According to HSE06, the point defect Cl<sub>O</sub> in monoclinic ZrO<sub>2</sub> (charge 0, spin 1/2, on the O site with 3 Zr at a mean 2.09 Å, about C1 symmetry, nucleus: Zr with 7 O at 2.03 to 2.32 Å, 4.02 Å from the atom with the most spin) (remark: not checked against measurements) has a quadrupole coupling eQVzz/h of ⁹¹Zr of -26.8 MHz and a field-gradient asymmetry η of 0.71.